DFT results

* Mg2SrN2 (P-3m1): PBE0@PBE calculated bandgap energy 3.4 eV
* WTi2C3 (I4/mmm): PBE mean density of states in a window of roughly ±0.2 eV centred on E_F 0.356 states/eV per atom